At the r2SCAN+U shifted to the HSE06 gap level, parabrandtite (Ca2Mn(AsO4)2·2H2O) shows a long-wavelength refractive index of 1.72, a high-frequency dielectric constant of 2.95, a real refractive index (589 nm) of 1.74, a long-wavelength Δn of 0.015, a birefringence Δn at 589 nm of 0.015 and a reciprocal dispersive power of 53. When it is measured, the refractive index is 1.721 (parabrandtite, at 589 nm, middle principal value).
According to r2SCAN+rVV10 shifted to the HSE06 gap, C11H11F3N2O3S in P-1, no. 2 has a long-wavelength refractive index of 1.68, a high-frequency dielectric constant of 2.81, a real refractive index (589 nm) of 1.71, a long-wavelength Δn of 0.301, a birefringence Δn at 589 nm of 0.344 and a reciprocal dispersive power of 26.
At the r2SCAN+U shifted to the HSE06 gap level, Li5VO4 in P-1 shows a long-wavelength refractive index of 1.81, a high-frequency dielectric constant of 3.28, a real refractive index (589 nm) of 1.84, a long-wavelength Δn of 0.108, a birefringence Δn at 589 nm of 0.123 and a reciprocal dispersive power of 34.
At the r2SCAN+U shifted to the HSE06 gap level, MnGeF4 in Pmn2_1, no. 31 shows a long-wavelength refractive index of 1.60, a high-frequency dielectric constant of 2.57, a real refractive index (589 nm) of 1.63, a long-wavelength Δn of 0.031, a birefringence Δn at 589 nm of 0.037 and a reciprocal dispersive power of 37.
At the r2SCAN shifted to the HSE06 gap level, zinc molybdate in P2/c, no. 13 shows a long-wavelength refractive index of 2.38, a high-frequency dielectric constant of 5.64, a real refractive index (589 nm) of 2.48, a long-wavelength Δn of 0.197, a birefringence Δn at 589 nm of 0.229 and a reciprocal dispersive power of 17.
At the r2SCAN+rVV10 shifted to the HSE06 gap level, C11H17N5S2 in P-1, no. 2 shows a long-wavelength refractive index of 1.86, a high-frequency dielectric constant of 3.45, a real refractive index (589 nm) of 1.97, a long-wavelength Δn of 0.495, a birefringence Δn at 589 nm of 0.687 and an E_onset (direct absorption, α = 1/μm) of 3.17 eV.
According to r2SCAN+rVV10 shifted to the HSE06 gap, K10Se4S in I4/m has a long-wavelength refractive index of 1.80, a high-frequency dielectric constant of 3.23, a real refractive index (589 nm) of 1.88, a long-wavelength Δn of 0.000, a birefringence Δn at 589 nm of 0.000 and a reciprocal dispersive power of 12.
At the r2SCAN+U shifted to the HSE06 gap level, FeMgAs2O7 in P2_1/c, no. 14 shows a long-wavelength refractive index of 1.78, a high-frequency dielectric constant of 3.17, a real refractive index (589 nm) of 1.81, a long-wavelength Δn of 0.048, a birefringence Δn at 589 nm of 0.050 and an E_onset (direct absorption, α = 1/μm) of 4.50 eV.
At the r2SCAN+U+rVV10 shifted to the HSE06 gap level, CeMn2I8 in C2/m shows a long-wavelength refractive index of 2.09, a high-frequency dielectric constant of 4.36, a real refractive index (589 nm) of 2.35, a long-wavelength Δn of 0.154, a birefringence Δn at 589 nm of 0.373 and an E_onset (direct absorption, α = 1/μm) of 1.80 eV.
According to r2SCAN shifted to the HSE06 gap, K2BaPu3O12 in P-1 has a long-wavelength refractive index of 2.06, a high-frequency dielectric constant of 4.23, a real refractive index (589 nm) of 2.17, a long-wavelength Δn of 0.087, a birefringence Δn at 589 nm of 0.185 and a reciprocal dispersive power of 8.9.
At the r2SCAN+rVV10 shifted to the HSE06 gap level, Al2TeSeCl2 in Cm, no. 8 shows a long-wavelength refractive index of 2.08, a high-frequency dielectric constant of 4.32, a real refractive index (589 nm) of 2.16, a long-wavelength Δn of 0.160, a birefringence Δn at 589 nm of 0.209 and a reciprocal dispersive power of 18.
According to r2SCAN+U shifted to the HSE06 gap, CeLiCsCl5 in C2/c, no. 15 has a long-wavelength refractive index of 1.54, a high-frequency dielectric constant of 2.38, a real refractive index (589 nm) of 1.56, a long-wavelength Δn of 0.022, a birefringence Δn at 589 nm of 0.023 and a reciprocal dispersive power of 59.
At the r2SCAN shifted to the HSE06 gap level, Re3K2S6 in C2/c, no. 15 shows a long-wavelength refractive index of 2.77, a high-frequency dielectric constant of 7.68, a real refractive index (589 nm) of 3.08, a long-wavelength Δn of 0.081, a birefringence Δn at 589 nm of 0.158 and an E_onset (direct absorption, α = 1/μm) of 2.50 eV.
At the r2SCAN+U shifted to the HSE06 gap level, CoCa2PoO6 in P2_1/c, no. 14 shows a long-wavelength refractive index of 2.31, a high-frequency dielectric constant of 5.35, a real refractive index (589 nm) of 2.70, a long-wavelength Δn of 0.024, a birefringence Δn at 589 nm of 0.073 and an E_onset (direct absorption, α = 1/μm) of 1.81 eV.
At the r2SCAN+rVV10 shifted to the HSE06 gap level, Al3PrBr12 in P3_121, no. 152 shows a long-wavelength refractive index of 1.76, a high-frequency dielectric constant of 3.11, a real refractive index (589 nm) of 1.80, a long-wavelength Δn of 0.001, a birefringence Δn at 589 nm of 0.002 and a reciprocal dispersive power of 32.
At the r2SCAN+U+rVV10 shifted to the HSE06 gap level, RuTiCl6 in P31m, no. 157 shows a long-wavelength refractive index of 2.21, a high-frequency dielectric constant of 4.90, a real refractive index (589 nm) of 2.47, a long-wavelength Δn of 0.513, a birefringence Δn at 589 nm of 0.849 and an E_onset (direct absorption, α = 1/μm) of 2.35 eV.
At the r2SCAN+U shifted to the HSE06 gap level, RaSrCo2O6 in Amm2 shows a long-wavelength refractive index of 2.33, a high-frequency dielectric constant of 5.45, a real refractive index (589 nm) of 2.50, a long-wavelength Δn of 0.299, a birefringence Δn at 589 nm of 0.389 and an E_onset (direct absorption, α = 1/μm) of 2.82 eV.
According to r2SCAN+rVV10 shifted to the HSE06 gap, InLiK2As2 in Cmce, no. 64 has a long-wavelength refractive index of 2.73, a high-frequency dielectric constant of 7.48, a real refractive index (589 nm) of 3.22, a long-wavelength Δn of 0.161, a birefringence Δn at 589 nm of 0.164 and an E_onset (direct absorption, α = 1/μm) of 1.53 eV.
According to r2SCAN+U shifted to the HSE06 gap, UCs2I2Cl4 in I4/mmm, no. 139 has a long-wavelength refractive index of 1.75, a high-frequency dielectric constant of 3.07, a real refractive index (589 nm) of 1.79, a long-wavelength Δn of 0.045, a birefringence Δn at 589 nm of 0.055 and a reciprocal dispersive power of 27.
According to r2SCAN shifted to the HSE06 gap, Ca4GeS5 in I4, no. 79 has a long-wavelength refractive index of 2.39, a high-frequency dielectric constant of 5.73, a real refractive index (589 nm) of 2.55, a long-wavelength Δn of 0.004, a birefringence Δn at 589 nm of 0.025 and a reciprocal dispersive power of 11.
According to r2SCAN+U shifted to the HSE06 gap, manganese fluorosilicate in P2_1/c, no. 14 has a long-wavelength refractive index of 1.40, a high-frequency dielectric constant of 1.96, a real refractive index (589 nm) of 1.41, a long-wavelength Δn of 0.001, a birefringence Δn at 589 nm of 0.001 and a reciprocal dispersive power of 110.
According to r2SCAN+rVV10 shifted to the HSE06 gap, PaGa2NaBr8 in P2/m, no. 10 has a long-wavelength refractive index of 2.13, a high-frequency dielectric constant of 4.55, a real refractive index (589 nm) of 2.38, a long-wavelength Δn of 0.118, a birefringence Δn at 589 nm of 0.594 and an E_onset (direct absorption, α = 1/μm) of 1.76 eV.
At the r2SCAN+rVV10 shifted to the HSE06 gap level, Ca3InSb3 in Pnma shows a long-wavelength refractive index of 3.39, a high-frequency dielectric constant of 11.5, a real refractive index (589 nm) of 4.36, a long-wavelength Δn of 0.146, a birefringence Δn at 589 nm of 0.337 and an E_onset (direct absorption, α = 1/μm) of 1.20 eV.
According to r2SCAN+rVV10 shifted to the HSE06 gap, C23H19N3S2 in C2, no. 5 has a long-wavelength refractive index of 1.86, a high-frequency dielectric constant of 3.46, a real refractive index (589 nm) of 1.92, a long-wavelength Δn of 0.236, a birefringence Δn at 589 nm of 0.277 and a reciprocal dispersive power of 19.
At the r2SCAN+rVV10 shifted to the HSE06 gap level, AgLaCaTe3 in P2_1/m, no. 11 shows a long-wavelength refractive index of 2.90, a high-frequency dielectric constant of 8.39, a real refractive index (589 nm) of 3.42, a long-wavelength Δn of 0.154, a birefringence Δn at 589 nm of 0.172 and an E_onset (direct absorption, α = 1/μm) of 1.63 eV.
At the r2SCAN shifted to the HSE06 gap level, Cd2CaRb3F9 in P-3m1, no. 164 shows a long-wavelength refractive index of 1.48, a high-frequency dielectric constant of 2.18, a real refractive index (589 nm) of 1.48, a long-wavelength Δn of 0.000, a birefringence Δn at 589 nm of 0.000 and a reciprocal dispersive power of 84.
According to r2SCAN shifted to the HSE06 gap + spin-orbit coupling, Pb2K2RbF7 in C2/m, no. 12 has a long-wavelength refractive index of 1.60, a high-frequency dielectric constant of 2.55, a real refractive index (589 nm) of 1.62, a long-wavelength Δn of 0.014, a birefringence Δn at 589 nm of 0.017 and a reciprocal dispersive power of 29.
According to r2SCAN shifted to the HSE06 gap, Cu3OF5 in P-1 has a long-wavelength refractive index of 2.66, a high-frequency dielectric constant of 7.06, a real refractive index (589 nm) of 2.92, a long-wavelength Δn of 0.432, a birefringence Δn at 589 nm of 1.397 and an E_onset (direct absorption, α = 1/μm) of 1.49 eV.
According to r2SCAN shifted to the HSE06 gap, Li4K2AsP in Pmm2, no. 25 has a long-wavelength refractive index of 2.35, a high-frequency dielectric constant of 5.50, a real refractive index (589 nm) of 2.71, a long-wavelength Δn of 0.091, a birefringence Δn at 589 nm of 0.295 and an E_onset (direct absorption, α = 1/μm) of 2.07 eV.
At the r2SCAN shifted to the HSE06 gap level, Ba2ErCu3O6 in P4/mmm shows a long-wavelength refractive index of 2.18, a high-frequency dielectric constant of 4.75, a real refractive index (589 nm) of 2.30, a long-wavelength Δn of 0.329, a birefringence Δn at 589 nm of 0.436 and an E_onset (direct absorption, α = 1/μm) of 3.09 eV.
At the r2SCAN+U shifted to the HSE06 gap level, nickel(III) sulfate in R-3, no. 148 shows a long-wavelength refractive index of 3.20, a high-frequency dielectric constant of 10.2, a real refractive index (589 nm) of 0.22, a long-wavelength Δn of 0.013, a birefringence Δn at 589 nm of 0.074 and an E_onset (direct absorption, α = 1/μm) of 1.03 eV.
According to r2SCAN+rVV10 shifted to the HSE06 gap, FrYPo2 in P63/mmc has a long-wavelength refractive index of 2.67, a high-frequency dielectric constant of 7.13, a real refractive index (589 nm) of 3.22, a long-wavelength Δn of 0.082, a birefringence Δn at 589 nm of 0.063 and an E_onset (direct absorption, α = 1/μm) of 2.15 eV.